{"formula": "Y5Ir4Sn", "sg": "P4/mmm, #123", "xc": "r²SCAN", "mean Bader basin volume (Y) [Å³]": 14.4, "mean Bader basin volume (Ir) [Å³]": 26.8, "mean Bader basin volume (Sn) [Å³]": 34.0}